Computed values

According to PET-OMat-S+D3(BJ) (machine-learned potential), InGa5Al2P8 in Cm has a bulk modulus K of 80 GPa. At the PBE level, RuCoCu2 in Fm-3m shows a mean atomic volume of 12.5 Å3/atom. According to GW (G₀W₀@PBE), InAlN2 in P3m1, No. 156 (on the lattice of InGaN2) has a calculated band gap of 1.74 eV. Experimentally, Al0.5In0.5N (alloy, wurtzite, P63mc) has an optical gap of 2.56 eV (film, sputtered on sapphire, degenerate n-type 10^20-10^21 cm-3, Burstein-Moss shifted). At the PBE level, Cd2SSe in P-4m2, No. 115 shows a formation energy from the elements of -0.62 eV/atom. According to optB86b-vdW, Ir2PtPdSi4 in Pm (-0.8% biaxial strain in the (001) plane) has a mean density of states in a window of roughly ±0.2 eV centred on EF of 0.174 states/eV per atom. According to MS2, Zr3WRu2Si3 in Amm2, No. 38 (+1.5% biaxial strain in the (100) plane) has a mean atomic volume of 16.2 Å3/atom. At the PBEsol level, Mg3SeTe2 in Imm2, No. 44 shows a wavenumber of the lowest-lying optical phonon at the Brillouin zone centre (negative if imaginary) of 48.59 cm^-1. At the PBE level, HfZr2TiSe8 in P-42m, No. 111 shows a calculated smallest direct gap of 0.208 eV. According to PET-MAD-S 1.6+D3(BJ) (machine-learned potential), NaSbBr2Cl2 in Pm, No. 6 (+1% biaxial strain in the (100) plane) has a mean atomic volume of 29.5 Å3/atom. At the GFN1-xTB (tight binding) level, InGaN2 in P3m1, No. 156 (-1.2% biaxial strain in the (0001) plane) shows an E(ε) − E(0) of 2.135 meV/atom and an average in-plane stress (σxx + σyy)/2 (tensile > 0) of -1.968 GPa. According to HSE03, PtSe in P6_3/mmc, No. 194 has a calculated band gap of 0.00 eV. According to revPBE, FePt2Ni in P4/mmm, No. 123 (remark: doubtful) has an average Fermi velocity of 3.361 10⁵ m/s. At the HSE06@PBE level, γ-Ge3N4 in Fd-3m (+2% biaxial strain in the (111) plane, other dimensions held) shows a calculated band gap of 2.96 eV. According to PBEsol, SbGaPAs in P3m1, No. 156 has a calculated density of 4.627 g/cm³, a nearest-neighbor distance averaged over all atoms of 2.487 Å, a unit-cell parameter a of 3.852 Å, a unit-cell parameter c of 8.306 Å and a ⟨dNN⟩ (Sb site, 4-fold coordination) of 2.897 Å. According to PBE+D3(BJ), Ta3Nb3Br16 in Cm, No. 8 has a d_min(Nb–first shell) of 2.567 Å and a longest Nb–neighbour distance in the first coordination sphere of 2.854 Å. According to r2SCAN, Nb2CP in P3m1, No. 156 has a mean density of states in a window of roughly ±0.2 eV centred on EF of 0.587 states/eV per atom and an average Fermi velocity of 3.889 10⁵ m/s.